With HSE06 on r²SCAN geometries, we obtain for a Ga atom (bonded to 5 O at 1.86 to 2.23 Å) in amorphous InGaZnO4 of low density (5.53 g/cm³) (defect-free, quenched sample 2) (remark: such values missed their lab check; a learned potential made the glass; the sign means little, as η is near 1) a ⁷¹Ga quadrupolar coupling constant C_Q of -15.0 MHz.